First-principles data

1. reaction Ni(CO)4* → Ni(CO)3* + CO* on Ni-terminated δ-Ni2Si(100) (axes b < a < c) precovered with 5.7 CH3 per nm², 1.05 nm² surface supercell: harmonic transition-state theory on optB88-vdW//rev-vdW-DF2 (remark: the same calculation in rev-vdW-DF2 missed its lab check on clean surfaces' barriers; the layer rearranges into a higher form than its reference, and a lower one may exist; it may split as it lands; the saddle is mainly another motion than the bond's breaking; may be too fast, as any rise to the separated fragments isn't counted) log10 kf(200 °C) in s⁻¹ 8.6, log10 kf(300 °C) in s⁻¹ 9.2, log10 kf(400 °C) in s⁻¹ 9.6